Calculated properties

a bilayer of GaSe-type GaInSe2 (Se-In-Ga-Se from the bottom) on GaSe-type GaInSe2 (Se-Ga-In-Se from the bottom) in AbbA AccA stacking, sites lettered from the bottom, anions in capitals by DFT-LDA (remark: not checked against measurements) → energy relative to AbbA BaaB stacking 63.05 meV per unit cell, interlayer distance between facing atomic planes 3.680 Å